Calculated properties

Y₂Nb₃VGe₄ (space group C222) / PET-OMat-S (machine-learned potential) / bulk modulus: 121 GPa
HgMnSeTe (space group P3m1), on the lattice of HgZnSeTe / HSE06 / net magnetic moment: 1.25 μB per atom
Pt₃O₈ (space group R3̄), +1% isotropic strain within the (0001) plane / TM / volume: 10.7 Å³ per atom
HfZnMn (space group I4mm) / r2SCAN (remark: doubtful: it relaxed to a cell whose proportions differ from the given one's by over 8%) / volume: 16.7 Å³ per atom
Cr₈Ir (space group I4/mmm), +3% strain along [001], no Poisson relaxation / PET-OMat-S (machine-learned potential) / energy relative to the unstrained cell: 12.31 meV/atom / uniaxial stress, positive in tension: 10.52 GPa
TaNi₇ (space group Fm3̄m), +1.5% [110] uniaxial strain / r²SCAN-L (remark: doubtful) / spin polarisation near the Fermi level: -53.81 % / largest spin moment on one atom: 0.816 μB
SrCa₅Ir₂O₁₂ (space group P1) / PBEsol / formation energy: -2.21 eV per atom
Zr2VCr2N5 (space group R3m), on the lattice of Ti2VCr2N5 / r2SCAN (remark: doubtful) / net magnetic moment: 0.32 μB per atom